Crystal; System; Theory; Remark; Result
non-crystalline In-Ga oxide of metal composition In:Ga = 1:1; "In atom (neighbours O at 2.05, 2.15, 2.17, 2.21 and 2.21 Å; nearest metal Ga at 2.96 Å; 4.2 Å from the defect) at an O vacancy (charge +1; the missing O was bonded to 2 In and 1 Ga; nearest metals In at 2.0 Å, In at 3.0 Å, Ga at 3.1 Å, Ga at 3.2 Å and Ga at 3.3 Å)"; HSE06 on r²SCAN geometries; "a learned potential made the glass; this form is never the stable one in HSE06"; "net s spin on the atom (in its PAW sphere) 0.002 electrons; net p spin on the atom (in its PAW sphere) 0.001 electrons; net d spin on the atom (in its PAW sphere) 0.000 electrons"
amorphous 1:1:4 indium-gallium-zinc oxide; "O atom (neighbours Ga at 1.84 Å (which has 3 O), Ga at 1.86 Å (4 O), Zn at 2.03 Å (4 O); 2.85 Å from the defect) at an O vacancy (charge +1; the missing O was bonded to 2 Ga and 2 Zn; nearest metals Ga at 1.8 Å, Ga at 1.9 Å, Zn at 2.5 Å, Zn at 2.7 Å and Zn at 3.3 Å)"; LAK on r²SCAN geometries; "a learned potential made the glass; it may ionize in a larger cell; this form is never the stable one in HSE06"; "net s spin on the atom (in its PAW sphere) 0.006 electrons; net p spin on the atom (in its PAW sphere) 0.041 electrons"
non-crystalline Ga-Zn oxide of metal composition Ga:Zn = 5:1; "Ga atom (neighbours O at 1.78, 1.85, 1.85 and 1.88 Å; nearest metal Zn at 2.99 Å; 3.89 Å from the defect) at an O vacancy (charge +1; the missing O was bonded to 3 Ga; nearest metals Ga at 1.6 Å, Ga at 2.0 Å, Ga at 2.1 Å, Zn at 3.1 Å and Ga at 3.1 Å)"; HSE06 on r²SCAN geometries; "a learned potential made the glass; this form is never the stable one in HSE06"; "net s spin on the atom (in its PAW sphere) 0.002 electrons; net p spin on the atom (in its PAW sphere) 0.002 electrons; net d spin on the atom (in its PAW sphere) 0.001 electrons"
amorphous 1:1:2 indium-gallium-zinc oxide; "Ga atom (neighbours O at 1.78, 1.83, 1.86 and 1.90 Å; nearest metal Ga at 2.78 Å; 2.56 Å from the defect) at interstitial H (charge 0; as H on metal; nearest metals Zn at 1.7 Å, Zn at 2.0 Å, Ga at 2.6 Å, Ga at 3.3 Å and In at 3.3 Å)"; r²SCAN; "a learned potential made the glass; the structure isn't a minimum in HSE06; this form is never the stable one in HSE06"; "net s spin on the atom (in its PAW sphere) -0.002 electrons; net p spin on the atom (in its PAW sphere) -0.004 electrons; net d spin on the atom (in its PAW sphere) 0.000 electrons"
non-crystalline Ga-Zn oxide of metal composition Ga:Zn = 1:5; "Zn atom (neighbours O at 1.90, 1.94, 2.04 and 2.16 Å; nearest metal Zn at 3.15 Å; 5.84 Å from the defect) at an O vacancy holding one H (charge 0; as H on metal; the missing O was bonded to 5 Zn; nearest metals Zn at 2.0 Å, Zn at 2.2 Å, Zn at 2.2 Å, Zn at 2.4 Å and Zn at 2.4 Å)"; r²SCAN; "a learned potential made the glass; it may ionize in a larger cell; this form is never the stable one in HSE06"; "net s spin on the atom (in its PAW sphere) 0.005 electrons; net p spin on the atom (in its PAW sphere) 0.002 electrons; net d spin on the atom (in its PAW sphere) 0.001 electrons"
amorphous In-Ga-Zn oxide (In:Ga:Zn = 5:1:6); "O atom (neighbours Ga at 1.84 Å (which has 3 O), Zn at 2.07 Å (5 O), In at 2.21 Å (5 O), In at 2.56 Å (5 O); 2.49 Å from the defect) at an O vacancy holding one H (charge 0; as H on metal; the missing O was bonded to 3 In and 1 Ga; nearest metals In at 2.2 Å, Ga at 2.5 Å, In at 2.7 Å, In at 2.9 Å and Zn at 3.4 Å)"; HSE06 on r²SCAN geometries; "a learned potential made the glass; it may ionize in a larger cell; this form is never the stable one in HSE06"; "net s spin on the atom (in its PAW sphere) 0.005 electrons; net p spin on the atom (in its PAW sphere) 0.054 electrons"
non-crystalline In-Zn oxide of metal composition In:Zn = 1:2; "Zn atom (neighbours O at 1.87, 1.99 and 2.04 Å; nearest metal In at 2.66 Å; 3.06 Å from the defect) at an O vacancy holding one H (charge 0; as H on metal; the missing O was bonded to 3 Zn; nearest metals Zn at 1.6 Å, Zn at 1.7 Å, Zn at 2.8 Å, Zn at 3.1 Å and In at 3.2 Å)"; LAK on r²SCAN geometries; "a learned potential made the glass; this form is never the stable one in HSE06"; "net s spin on the atom (in its PAW sphere) 0.075 electrons; net p spin on the atom (in its PAW sphere) 0.075 electrons; net d spin on the atom (in its PAW sphere) -0.001 electrons"
underdense amorphous InGaZnO₄ of density 5.53 g/cm³; "In atom (neighbours O at 2.05, 2.11, 2.16, 2.18, 2.24 and 2.36 Å; nearest metal Zn at 2.98 Å; 4.3 Å from the defect) at interstitial H (charge 0; as H on metal; nearest metals Zn at 1.8 Å, Zn at 1.8 Å, Zn at 3.4 Å, Zn at 3.4 Å and Ga at 3.5 Å)"; r²SCAN; "a learned potential made the glass; this form is never the stable one in HSE06"; "net s spin on the atom (in its PAW sphere) -0.001 electrons; net p spin on the atom (in its PAW sphere) 0.000 electrons; net d spin on the atom (in its PAW sphere) 0.001 electrons"
amorphous In-Ga-Zn oxide (In:Ga:Zn = 3:1:2); "In atom (neighbours O at 2.05, 2.10, 2.11, 2.19 and 2.21 Å; nearest metal Zn at 2.98 Å; 5.01 Å from the defect) at an O vacancy holding one H (charge 0; as H on metal; the missing O was bonded to 3 In and 1 Ga; nearest metals In at 2.0 Å, Ga at 2.1 Å, In at 2.2 Å, In at 2.3 Å and Zn at 3.2 Å)"; r²SCAN; "a learned potential made the glass; it may ionize in a larger cell; this form is never the stable one in HSE06"; "net s spin on the atom (in its PAW sphere) 0.002 electrons; net p spin on the atom (in its PAW sphere) 0.002 electrons; net d spin on the atom (in its PAW sphere) 0.000 electrons"
non-crystalline Ga-Zn oxide of metal composition Ga:Zn = 1:1; "Ga atom (neighbours O at 1.83, 1.85 and 1.92 Å; nearest metal Zn at 2.64 Å; 2.44 Å from the defect) with the most spin in its sphere at an O vacancy holding one H (charge 0; as H on metal; the missing O was bonded to 2 Ga and 2 Zn; nearest metals Zn at 1.9 Å, Zn at 2.0 Å, Ga at 2.4 Å, Ga at 2.4 Å and Zn at 3.1 Å)"; r²SCAN; "a learned potential made the glass; this form is never the stable one in HSE06"; "net s spin on the atom (in its PAW sphere) 0.097 electrons; net p spin on the atom (in its PAW sphere) 0.095 electrons; net d spin on the atom (in its PAW sphere) 0.010 electrons"
amorphous 1:3:6 indium-gallium-zinc oxide; "Ga atom (neighbours O at 1.81, 1.84 and 1.90 Å; nearest metal Ga at 2.73 Å; 1.64 Å from the defect) with the most spin in its sphere at an O vacancy (charge +1; the missing O was bonded to 2 Ga and 1 Zn; nearest metals Ga at 1.6 Å, Ga at 1.8 Å, Zn at 2.5 Å, Ga at 3.4 Å and Zn at 3.5 Å)"; HSE06 on r²SCAN geometries; "a learned potential made the glass; this form is never the stable one in HSE06"; "net s spin on the atom (in its PAW sphere) 0.054 electrons; net p spin on the atom (in its PAW sphere) 0.096 electrons; net d spin on the atom (in its PAW sphere) 0.015 electrons"
non-crystalline In-Ga oxide of metal composition In:Ga = 1:2; "Ga atom (neighbours O at 1.81, 1.83, 1.89 and 1.89 Å; nearest metal Ga at 2.99 Å; 4.85 Å from the defect) at an O vacancy holding one H (charge 0; as H on metal; the missing O was bonded to 2 Ga; nearest metals Ga at 1.6 Å, Ga at 1.9 Å, Ga at 2.6 Å, In at 3.2 Å and Ga at 3.5 Å)"; LAK on r²SCAN geometries; "a learned potential made the glass; it may ionize in a larger cell; this form is never the stable one in HSE06"; "net s spin on the atom (in its PAW sphere) 0.004 electrons; net p spin on the atom (in its PAW sphere) 0.003 electrons; net d spin on the atom (in its PAW sphere) 0.001 electrons"